{"formula": "polar Pca2₁ phase of HfO2 with 3.12 cat.% Mg and 3.12 cat.% Mo", "case": "stress-free, one quasi-random Hf30MgMoO64 cell, uniform polarization reversal with the polar and spacer layers swapping roles", "xc": "DFT-PBEsol", "remark": "not checked against measurements", "E_reversed − E_initial (dopants fixed in place) [meV per formula unit]": -0.8, "half the switched polarization along c [μC cm⁻²]": 53.6}
{"formula": "In-Ga-Zn oxide (amorphous, 1:4:1 metal atomic ratio)", "case": "In atom (with a share of the trapped electrons; neighbours O at 2.21, 2.22, 2.24 and 2.29 Å; nearest metal Ga at 2.71 Å; 1.19 Å from the defect) at an O vacancy (charge 0; the missing O was bonded to 1 In and 2 Ga; nearest metals In at 1.2 Å, Ga at 1.6 Å, Ga at 3.2 Å, Ga at 3.3 Å and Ga at 3.4 Å)", "xc": "DFT (r2SCAN)", "remark": "not checked against measurements; a learned potential made the glass; includes a lasting rearrangement of the glass; with the core hole its sign may differ", "ΔE_B(In 1s, initial state) with respect to the pristine-film In average [eV]": 0.13, "change in the atom's initial-state In 1s binding energy on introducing the defect [eV]": 0.09}
{"formula": "uncoated rutile-phase SnO2(110)", "case": "ordered monolayer of the phosphonic acid C7H9O3P (R-PO(OH)2 → RPO3H* + H*, R = benzyl, H* on a surface anion), 2.33 molecules per nm², 1 per cell", "xc": "rev-vdW-DF2", "remark": "sensitive to the slab's thickness; protons moved, so the layer isn't quite the equation's product", "average number of bonds to the surface [per molecule]": 2, "average length of the bonds between the molecule's oxygen and surface tin [angstrom]": 2.06}
{"formula": "the gas-phase ion-pair formation e⁻ + ScEt2(OH) → ScEt(OH)⁺ + C2H5⁻ + e⁻", "xc": "PBE0-D3(BJ)//ωB97X-D3(BJ)", "remark": "not checked against measurements", "0 K thermochemical threshold energy [eV]": 8.68}
{"formula": "Si(100)-(2×1) with the dangling bond of every dimer atom saturated by one Cl", "case": "C atom (in C6H18AlN3; bonded to 3 H and N; C-N 1.44 Å; one of 4 alike) of reacted Al(NMe2)3 (turned into C6H18AlClN3 (with Cl from the slab, on Si)), coverage 0.85 per nm²", "xc": "HSE06 ΔSCF on r²SCAN+rVV10 geometries", "remark": "its lab check passed, but had no case like this; other products may be lower", "C 1s core-level binding energy (CLBE, from the surface's pre-adsorption vacuum level, aligned to one measured peak) [eV]": 289.92}
{"formula": "SiO2(101) (α-cristobalite, single SiOH: 4.9 nm⁻²)", "case": "O atom (in Cl2HOV; bonded to H and V; donating an H bond to O) of the adsorbed product of the step O-VCl3* + H2O → O-VCl2(OH)* + HCl (earlier: VCl4 binds at O-H and loses Cl as HCl), coverage 0.61 per nm²", "xc": "PBEsol ΔSCF on r²SCAN+rVV10 geometries", "remark": "not checked against measurements; the product may have lower forms", "O 1s BE shift from O with 2 bonded H neighbors in H2O vapor [eV]": -2.43}
{"formula": "Rh", "sg": "#225", "case": "rhenium replacing rhodium at the pure edge (1/2)⟨110⟩ dislocation, Burgers vector 1/2⟨110⟩, line along ⟨112⟩, glide plane (111), one defect per 9.3 Å of line", "xc": "DFT-PBEsol", "distance between Re and its closest neighboring atom at the core [angstrom]": 2.61, "Löwdin Q(Re), core site [e]": 0.29, "distance of the lowest-energy site from the dislocation core centre [angstrom]": 4.3, "excess Voronoi volume of its most stable site in the clean dislocation core [%]": 4.8}
{"formula": "rhombohedral YOF", "case": "rhenium atom occupying an yttrium lattice site (Re_Y)", "xc": "hybrid DFT (HSE06)", "PL FWHM (300 K, hole capture, initial charge +1) [eV]": 0.86}
{"formula": "the gas-phase ligand exchange Ti(N(CH3)2)2Cl2 + SiH3N(CH3)2 → Ti(N(CH3)2)3Cl + SiH3Cl", "xc": "ωB97X-D3(BJ)", "entropy of activation at 298 K with respect to the free reactants (singlet channel, 1 bar standard state) [J/(mol K)]": -226.2, "zero-point energy of the singlet transition state relative to the separated reactants [kJ/mol]": 9.3}
{"formula": "unmodified GaN (10-10) surface", "case": "ordered monolayer of the phosphonic acid C4H11O3P (R-PO(OH)2 → RPO3H* + H*, R = butyl, H* on a surface anion), 2.43 molecules per nm², 2 per cell", "xc": "rev-vdW-DF2", "remark": "not checked against measurements; protons moved, so the layer isn't quite the equation's product", "grafting energy per molecule from the vapour onto the ungrafted surface (favourable when negative) [eV]": -5.35, "reaction energy per unit area relative to the uncoated surface and gas-phase molecules (negative = favorable) [eV/nm²]": -13.0}
{"formula": "amorphous InGaO_x (In/Ga = 1/2)", "case": "H atom (of a hydroxyl; nearest O at 1.007 and 1.53 Å; its O has Ga at 2.09 Å (which has 5 O), In at 2.23 Å (5 O), In at 2.35 Å (6 O)) at interstitial H (charge +1; as a hydroxyl; nearest metals Ga at 2.3 Å, In at 2.4 Å, In at 2.6 Å, Ga at 2.7 Å and In at 2.9 Å)", "xc": "LAK on r²SCAN geometries", "remark": "such values missed their lab check, which had only other elements; a learned potential made the glass", "²H NMR quadrupolar coupling parameter C_Q [MHz]": 0.163, "asymmetry parameter of the nuclear quadrupole interaction": 0.14}
{"formula": "aqueous hydrolysis by water of the Y-O bond in the yttrium silicate cluster model Y(OH)2(H2O)-OSi(OH)3", "case": "3 further explicit waters, in pure water, hydrolysis", "xc": "LC-ωPBE-D3(BJ)/SMD//B3LYP-D4", "remark": "this method missed its lab check; the metal has fewer neighbors than in many solids, so may react far more easily than its film; the metal may hold too few waters; ωB97M-V's barriers on metals are below measured ones; forms with a further bridge, which can be much lower, were left out", "ΔG‡(25 °C, largest rise from reactants or any earlier minimum) [kJ/mol]": 30.1, "log10 of the per-bond transition state theory rate in s⁻¹ at 25 °C in pure H2O": 7.5}
{"formula": "pyridine adsorbed on amorphous Ta2O5 with 4.7 OH per nm²", "case": "coverage 0.79 per nm², intact", "xc": "ωB97M-V//r²SCAN+rVV10", "remark": "not checked against measurements; distant slab atoms move, so it may depend on the cell's size; one small patch, and a learned potential made the glass; the surface is metastable, as it has a lower form", "adsorption energy (negative if bound) [eV]": -1.54}
{"formula": "amorphous In-Ga oxide (In:Ga = 1:5)", "case": "O atom (bonded to 1 In and 2 Ga; 2.70 Å from the defect) at an O vacancy holding one H (charge +1; as H on metal; the missing O was bonded to 1 In and 2 Ga; nearest metals Ga at 1.7 Å, Ga at 1.8 Å, In at 2.6 Å, Ga at 3.3 Å and In at 3.7 Å)", "xc": "HSE06 on r²SCAN geometries", "remark": "such values missed their lab check; a learned potential made the glass", "NQCC C_Q for ¹⁷O [MHz]": 4.32}
{"formula": "amorphous InZnO_x (In/Zn = 1/2)", "case": "O atom (bonded to 2 In and 2 Zn; 3.20 Å from the defect) at an O vacancy (charge +2; the missing O was bonded to 2 In and 1 Zn; nearest metals In at 2.1 Å, Zn at 2.2 Å, In at 2.3 Å, Zn at 2.6 Å and Zn at 3.2 Å)", "xc": "LAK on r²SCAN geometries", "remark": "such values missed their lab check; a learned potential made the glass", "NQCC C_Q for ¹⁷O [MHz]": -3.93}
{"formula": "Co", "sg": "#225", "case": "free-standing (100) slab, 2.94 nm thick,, 17 atomic layers", "xc": "DFT-PBEsol", "remark": "a lower magnetic state may have been missed", "Fermi-level DOS per atom [states/(eV atom)]": 1.16}
{"formula": "rock-salt PbSe", "case": "potassium atom occupying a lead lattice site (K_Pb)", "xc": "hybrid DFT (HSE06)", "remark": "this method missed its lab check", "most positive stable charge [e]": 0.00, "q_min (lowest stable charge state) [e]": -1}
{"formula": "beta-Ga2O3", "sg": "C2/m", "case": "interstitial H next to interstitial O, net spin 1 μB at charge +2 and 0 μB at charge +1", "xc": "hybrid DFT (HSE06)", "remark": "the pair isn't bound at some charges", "charge-state transition level (2+/+) referenced to the VBM [eV]": 0.88, "charge-state transition level (2+/+) under the CBM [eV]": 3.33}
{"formula": "anatase TiO2 with 1 Pb for Ti and 2 interstitial H in 16 formula units", "case": "lowest arrangement found, stress-free, space group C2, the ideal anatase cell's axes a ≤ b", "xc": "DFT-PBEsol", "remark": "the same calculation in r2SCAN+rVV10 missed its lab check", "frequency of the soft mode polarized along a [cm-1]": 244, "soft TO mode frequency for E ∥ b [cm-1]": 244, "soft-mode frequency along the c axis [cm-1]": 156, "ratio of the soft-mode dielectric strength to the ionic permittivity along a": 0.14, "fraction of the b-axis ionic permittivity due to the soft mode": 0.14, "Δε_soft/ε_ion along c": 0.10}
{"formula": "In-Ga-Zn oxide (amorphous, 3:2:1 metal atomic ratio)", "case": "O atom (bonded to 1 In and 2 Ga at 1.85 to 2.20 Å), defect-free, quenched sample 6", "xc": "r²SCAN with semicore states", "remark": "such values missed their lab check; a learned potential made the glass", "NQCC C_Q for ¹⁷O [MHz]": 5.51}
{"formula": "β-Si3N4(0001) with NH2 at 6.0 × 10¹⁴ cm⁻² and NH at 6.0 × 10¹⁴ cm⁻²", "case": "reaction Si-N-H* + AlCl3 → Si-N-AlCl2* + HCl (next cycle's ligand exchange; following N-H* + SiCl4 → N-SiCl3* + HCl and then N-SiCl3* + NH3 → N-SiCl2(NH2)* + HCl and then N-SiCl2(NH2)* + NH3 → N-SiCl(NH2)2* + HCl and then N-SiCl(NH2)2* + NH3 → N-Si(NH2)3* + HCl; the grafted Si is bonded to one NH of the surface), 1.50 nm² cell", "xc": "transition-state theory on RPBE//r²SCAN+rVV10", "remark": "r2SCAN+rVV10 missed its lab check on barriers", "log10 of the first-order rate constant in s⁻¹ for barrier crossing from the adsorbed state at 100 °C": 1.1, "log10 of the first-order rate constant in s⁻¹ for barrier crossing from the adsorbed state at 200 °C": 3.5, "log10 of the first-order rate constant in s⁻¹ for barrier crossing from the adsorbed state at 300 °C": 5.0, "log10 of the first-order rate constant in s⁻¹ for barrier crossing from the adsorbed state at 400 °C": 6.1}
{"formula": "gaseous MgBr2", "case": "name: magnesium dibromide", "xc": "G0W0@ωB97X-D3(BJ)//ωB97X-D3(BJ)", "BE of occupied level 1 (levels counted from the highest, degeneracies grouped) [eV]": 11.0}
{"formula": "monoclinic ZrO2", "case": "titanium–oxygen complex (Ti_Zr–O_i), charge +1, spin 1/2, about C1 symmetry, nucleus: O with 1 O at 1.35 Å, 1 Ti at 2.11 Å and 2 Zr at 2.37 to 2.42 Å, 1.35 Å from the atom with the most spin", "xc": "DD-PBE0 on HSE06 geometries", "a_iso(¹⁷O) [MHz]": -23.5, "uniaxial hyperfine constant b of the oxygen-17 nucleus (A∥ = a + 2b) [MHz]": -45.6, "nuclear quadrupole coupling constant of ¹⁷O [MHz]": -14.7, "net unpaired spin inside the atomic Voronoi polyhedron [electrons]": 0.240}
{"formula": "cleavage of the Si–Ge bond by HF in water for the SiH2(GeH3)-GeH3 cluster model of SiGe", "case": "6 further explicit waters, etchant at 1 mol/L, an alternative to the lowest path found, associative path", "xc": "r²SCAN-D4/SMD//B3LYP-D4", "remark": "this method missed its lab check; ωB97M-V's barriers for Ge and SiGe are far above those from measured etch rates", "ΔG‡(25 °C, largest rise from reactants or any earlier minimum) [kJ/mol]": 90.1}
{"formula": "In-Ga-Zn oxide (amorphous, 2:1:1 metal atomic ratio)", "case": "O atom (bonded to 2 In, 1 Ga and 1 Zn; 2.86 Å from the defect) at interstitial H (charge +1; as a hydroxyl; nearest metals Zn at 2.5 Å, In at 2.6 Å, Zn at 2.7 Å, Ga at 2.9 Å and Zn at 2.9 Å)", "xc": "HSE06 on r²SCAN geometries", "remark": "such values missed their lab check; a learned potential made the glass; includes a lasting rearrangement of the glass", "NQCC C_Q for ¹⁷O [MHz]": -1.54}
{"formula": "Ni interstitial in a-Y2Si2O7", "case": "charge +1, mean over cells", "xc": "DD-PBE0 on r²SCAN geometries", "remark": "not checked against measurements; a learned potential made the glass", "effective migration barrier over 10 Å, measured from the lowest site [eV]": 1.38}
{"formula": "amorphous Al2O3 (bare surface)", "case": "etch step Cl2(g) → Cl (on 1 Al) + Cl (on 1 O), with the surface's Al-O formed (Cl2 breaking its Cl-Cl bond), 1.11 nm² cell", "xc": "transition-state theory on rev-vdW-DF2//r²SCAN+rVV10", "remark": "not checked against measurements; one patch of a glass that a learned potential made", "log10 of the forward rate per vacant site (s⁻¹) from the gas at a reactant partial pressure of 1 Torr and 250 °C": 1.6, "log10 of the forward rate per vacant site (s⁻¹) from the gas at a reactant partial pressure of 1 Torr and 600 °C": 1.9, "base-10 logarithm of the first-order rate constant in s⁻¹ for reaction of the adsorbed reactant at 25 °C": 1.2, "base-10 logarithm of the first-order rate constant in s⁻¹ for reaction of the adsorbed reactant at 250 °C": 6.0, "base-10 logarithm of the first-order rate constant in s⁻¹ for reaction of the adsorbed reactant at 600 °C": 8.5}
{"formula": "SiO2/Si0.75Ge0.25(110) strained to Si", "case": "Si dangling bond (backed by three Si, a centre of the Pb family) with Sb in place of the Si near the interface, 0.8 Å into the Si0.75Ge0.25 from interface 2", "xc": "hybrid DFT (HSE06)", "remark": "one site in one model; shallow levels aren't counted", "charge state stable throughout the band gap of Si0.75Ge0.25 [e]": 0.00}
{"formula": "AlN", "sg": "#216", "case": "bismuth replacing nitrogen at the intrinsic stacking fault on the (111) plane, charge 0", "xc": "r²SCAN (VASP)", "V_rel (far from the fault) [Å3]": 26.5}
{"formula": "a-ZnSnO3", "case": "one H2 molecule", "xc": "transition-state theory on PBE0-D3(BJ) on r²SCAN+rVV10 geometries", "remark": "not checked against measurements; a learned potential made the glass; for the intact gas, which may also react with the glass; uncertain by an order of magnitude or more; a real film may be far more permeable; in some cells one of the path's saddles is unconfirmed, so the barrier may be too low, or a lower path may be missing, or the gas reacts beyond the saddle, or the energy may include a settling of the glass", "log10 permeability in mol/(m s Pa) at 25 °C (dilute-gas limit, median of 3 cells)": -42.8, "log10 permeability in mol/(m s Pa) at 200 °C (dilute-gas limit, median of 3 cells)": -32.1, "log10 permeability in mol/(m s Pa) at 400 °C (dilute-gas limit, median of 3 cells)": -26.6}
{"formula": "baddeleyite-type HfO2", "case": "phosphorus atom occupying an oxygen lattice site (P_O), on the 4e site with 3 Hf + 1 O neighbours at a mean 2.19 Å", "xc": "DD-RSH-CAM", "remark": "this method missed its lab check", "most positive stable charge [e]": 7, "q_min (lowest stable charge state) [e]": -3}
{"formula": "polar orthorhombic (Pca21) HfO2 with Al on 6.25% of the cation sites and H on 3.12% of the anion sites", "case": "stress-free, one quasi-random Hf30Al2O62H2 cell", "xc": "hybrid DFT (HSE06)", "remark": "not checked against measurements", "average high-frequency dielectric constant ε_∞": 4.38}